Calculated properties

Q: What does r²SCAN give for ZrCu$_{9}$In$_{2}$ (R$\bar{3}$m)?
A: The small-sphere absorption in water over the 400–700 nm range is 17 μm²/μm³ and the small-sphere absorption in water over the 700–1350 nm range is 3.4 μm²/μm³.

Task: estimate the r²SCAN result for MgNi$_{5}$As$_{3}$ (Cmcm).
Answer: electric field gradient V$_{zz}$ at Mg 0.95 ×10²¹ V/m², asymmetry parameter η of the Mg EFG tensor 0.83, Mg quadrupolar coupling constant C$_{Q}$ (absolute value) 4.59 MHz and highest Mg NQR frequency 1.25 MHz

Q: What does r²SCAN give for BaNi$_{6}$B$_{4}$ (P$\bar{3}$m1)?
A: The imaginary dielectric function ε$_{2}$ (interband only) at 3 eV is 10 and the imaginary dielectric function ε$_{2}$ (interband only) at 5 eV is 5.2.

Q: What does r²SCAN give for Co$_{5}$Ge$_{3}$ (Cmcm)?
A: The volume per atom is 12 Å³/atom.